DFT results

[r²SCANh] AgAuSe2Sr2Te4Y2 (Amm2, orthorhombic): calculated band gap = 1.67 eV
[optB86b-vdW] Fe2MnNi (R-3m, rhombohedral): calculated band gap = 0.00 eV